Calculated properties

With DFT-HSE06, we obtain for BaP3 [C2/m, monoclinic] a computed Eg (direct) of 1.25 eV.
Calculations on Al6Ta2WO9 [P321] with DFT-HSE06 yield a computed VBM–CBM gap of 0.0 eV.
With DFT-r2SCAN, we obtain for CuIn3Si2 [P-1, triclinic] a mass density of 5.90 g/cm^3, a formation energy with respect to competing phases of 66 meV per atom, a cohesive energy per atom of 3.38 eV atom⁻¹ and a D(EF) of 0.24 per eV per atom.
Calculations on RhSiSe3Cl [Cm, monoclinic] with r2SCAN+rVV10 yield a total magnetic moment per atom of 0.0 μ_B/atom.
With r2SCAN+rVV10, we obtain for WS2 [P-6m2, hexagonal] an O2 uptake by weight in the first reaction step of 19.4 %.
With r2SCAN with the coupling to phonons, we obtain for NiPtSi2 [P2_1/m, monoclinic] an electronic heat capacity coefficient γel (r2SCAN functional) of 5.39 mJ/(mol K²).
With DFT-HSE06, we obtain for KAl23O34 [Amm2] a formation enthalpy of -3.0 eV atom⁻¹.
Calculations on CaRu2O4 [P2_1/c, monoclinic] (no spin) with DFT-r2SCAN yield a formation enthalpy of -1.6 eV atom⁻¹.
Calculations on Ca2TiVN4 [P4mm, tetragonal] with DFT-r2SCAN yield a maximum on-site magnetic moment of 0.63 μB, a volume magnetization μ0M of 0.00 T and a magnetic energy difference ΔE = E_other − EFM (lowest-energy other order) of -44 meV per magnetic atom.
With r2SCAN+rVV10, we obtain for Tl3In2O5(OH)5 [Pm, monoclinic] a B0 of 121 GPa.
Calculations on ScRuSi [P-62m, hexagonal] with DFT-r2SCAN yield a formation enthalpy of -1.0 eV atom⁻¹.
With r2SCAN+rVV10, we obtain for CoFeC2N6H12S4 [P1] a mass density of 1.99 g/cm^3, a formation energy with respect to competing phases of 30 meV per atom and a cohesive energy per atom of 3.97 eV atom⁻¹.